DFT results

| Crystal | System | Method | Remark | Initial-state O 1s core-level shift (CLS) from the mean O binding energy in the defect-free film [eV] | Initial-state ΔBE(O 1s) vs. the same atom without the defect [eV] |
|---|---|---|---|---|---|
| amorphous Ga-Zn oxide (Ga:Zn = 1:1) | O atom (bonded to 1 Ga and 2 Zn; 3.83 Å from the defect) at an O vacancy (charge 0; the missing O was bonded to 1 Ga and 2 Zn; nearest metals Ga at 1.4 Å, Zn at 1.5 Å, Zn at 1.8 Å, Ga at 3.3 Å and Ga at 3.4 Å) | DFT (r2SCAN) | not checked against measurements; a learned potential made the glass; with the core hole its sign may differ | -0.04 | -0.02 |
| In-Ga-Zn oxide (amorphous, 1:4:1 metal atomic ratio) | O atom (bonded to 3 Ga; to 4 Ga without the defect; 3.81 Å from the defect) at an O vacancy holding two H (charge 0; as two H on metals; the missing O was bonded to 2 Ga and 1 Zn; nearest metals Ga at 1.8 Å, Ga at 2.4 Å, Zn at 2.6 Å, Ga at 3.0 Å and Ga at 3.6 Å) | DFT (r2SCAN) | not checked against measurements; a learned potential made the glass; includes a lasting rearrangement of the glass; with the core hole its sign may differ | 0.46 | -0.33 |
| amorphous Ga-Zn-O with Ga:Zn = 2:1 | O atom (bonded to 3 Ga; 2.57 Å from the defect) at interstitial H (charge -1; as H on metal; nearest metals Ga at 1.6 Å, Ga at 2.0 Å, Ga at 2.5 Å, Ga at 3.1 Å and Zn at 3.4 Å) | DFT (r2SCAN) | not checked against measurements; a learned potential made the glass; usually not the lowest form at this charge; without the cell's charged background, about 0.2 eV higher per unit of positive charge; with the core hole its sign may differ | 0.61 | -0.07 |
| amorphous In-Zn-O with In:Zn = 2:1 | O atom (bonded to 3 In and 1 Zn; 3.25 Å from the defect) at an O vacancy holding two H (charge 0; as two H on metals; the missing O was bonded to 4 In; nearest metals In at 2.1 Å, In at 2.3 Å, In at 2.4 Å, In at 2.8 Å and Zn at 3.7 Å) | DFT (r2SCAN) | not checked against measurements; a learned potential made the glass; with the core hole its sign may differ | 0.11 | 0.02 |
| InGaZnO4 with an amorphous structure | O atom (bonded to 1 In, 1 Ga and 1 Zn; 2.80 Å from the defect) at an O vacancy with one H 4.0 Å away (charge -1; as H on metal; the missing O was bonded to 1 In, 1 Ga and 1 Zn; the metals nearest to the vacant site are Ga at 1.4 Å, In at 1.7 Å, Zn at 2.2 Å, Zn at 3.3 Å and In at 3.5 Å) | DFT (r2SCAN) | not checked against measurements; a learned potential made the glass; metals trap two of the electrons, and in HSE06 such forms are almost never as stable as charge +1; without the cell's charged background, about 0.2 eV higher per unit of positive charge; with the core hole its sign may differ | -0.12 | 0.30 |
| amorphous In-Ga-O with In:Ga = 1:5 | O atom (bonded to 3 Ga; 2.44 Å from the defect) at an O vacancy with one H 2.2 Å away (charge -1; as H on metal; the missing O was bonded to 3 Ga; the metals nearest to the vacant site are Ga at 1.5 Å, Ga at 1.6 Å, Ga at 2.2 Å, In at 3.2 Å and Ga at 3.4 Å) | DFT (r2SCAN) | not checked against measurements; a learned potential made the glass; metals trap two of the electrons, and in HSE06 such forms are almost never as stable as charge +1; without the cell's charged background, about 0.2 eV higher per unit of positive charge; with the core hole its sign may differ | 0.16 | -0.10 |
| In-Ga-Zn oxide (amorphous, 3:2:1 metal atomic ratio) | O atom (bonded to 2 In and 1 Zn; to 3 In and 1 Zn without the defect; 2.79 Å from the defect) at an O vacancy (charge +2; the missing O was bonded to 2 In and 1 Ga; nearest metals Ga at 2.3 Å, In at 2.5 Å, In at 2.6 Å, Zn at 2.9 Å and In at 3.1 Å) | DFT (r2SCAN) | not checked against measurements; a learned potential made the glass; without the cell's charged background, about 0.2 eV higher per unit of positive charge; with the core hole its sign may differ | 0.33 | -0.06 |
| In-Ga-Zn oxide (amorphous, 1:2:1 metal atomic ratio) | O atom (bonded to 1 Ga and 2 Zn; to 1 In, 1 Ga and 2 Zn without the defect; 2.96 Å from the defect) at interstitial H (charge -1; as a hydroxyl; nearest metals Ga at 2.4 Å, Zn at 2.6 Å, In at 3.0 Å, Ga at 3.1 Å and Ga at 3.5 Å) | DFT (r2SCAN) | not checked against measurements; a learned potential made the glass; it may ionize in a larger cell; metals trap two of the electrons, and in HSE06 such forms are almost never as stable as charge +1; without the cell's charged background, about 0.2 eV higher per unit of positive charge; with the core hole its sign may differ | -0.84 | -0.94 |
| In-Ga-Zn oxide (amorphous, 2:3:1 metal atomic ratio) | O atom (bonded to 2 Ga and 1 Zn; 3.33 Å from the defect) at interstitial H (charge +1; as a hydroxyl; nearest metals Ga at 2.5 Å, Ga at 2.6 Å, Ga at 2.6 Å, Zn at 2.7 Å and In at 2.8 Å) | DFT (r2SCAN) | not checked against measurements; a learned potential made the glass; without the cell's charged background, about 0.2 eV higher per unit of positive charge; with the core hole its sign may differ | 0.33 | 0.05 |
| amorphous In-Ga oxide (In:Ga = 1:2) | O atom (neighbours Ga at 1.87 Å (which has 5 O), Ga at 2.10 Å (5 O), In at 2.14 Å (6 O), In at 2.26 Å (5 O); 2.49 Å from the defect) at an O vacancy with one H 2.3 Å away (charge -1; as H on metal; the missing O was bonded to 1 In and 3 Ga; the metals nearest to the vacant site are Ga at 1.6 Å, Ga at 1.7 Å, Ga at 2.3 Å, In at 2.7 Å and Ga at 3.3 Å) | DFT (r2SCAN) | not checked against measurements; a learned potential made the glass; metals trap two of the electrons, and in HSE06 such forms are almost never as stable as charge +1; without the cell's charged background, about 0.2 eV higher per unit of positive charge; with the core hole its sign may differ | -0.73 | -0.60 |